Calculated properties

When a parallel bilayer of WSi2N4 with its upper layer shifted 1/6 of the cell's long diagonal from AbBcBbA AbBcBbA stacking (at -2% biaxial strain, sites lettered from the bottom, anions in capitals, AbBcBbA BcCaCcB is at 1/3) is calculated with r²SCAN+rVV10 (remark: not checked against measurements), the energy relative to AbBcBbA BcCaCcB stacking is 33.50 meV per unit cell, the interlayer spacing d (between the facing atomic planes) is 3.236 Å and the Δφ (electrostatic potential in vacuum, above minus below) is 21.5 mV.